Calculated properties

r2SCAN run on N on O's site in amorphous InGaZnO4, at an O site originally bonded to In at 2.05 Å, In at 2.06 Å, In at 2.12 Å, Fermi level at the conduction band minimum, against ½N2 and ½O2 (remark: a learned potential made the glass; not checked against measurements, and a related check on crystals missed; a single hole may be bound too weakly; one site in one model) finished: E_f (q = 0) = 4.62 eV
HSE06 run on interstitial O near the interface of amorphous HfO2 on amorphous SiO2, 0.7 Å into the amorphous SiO2 from interface 2, bonded to 1 Hf + 1 Si at charge 0, bonded to 2 Hf + 1 Si at charge -2, Fermi level at the VBM of amorphous HfO2, against O2 molecules (remark: one site in one model; the defect moves or rebonds away from this site; not checked against measurements) finished: E_f (q = 0) = 0.53 eV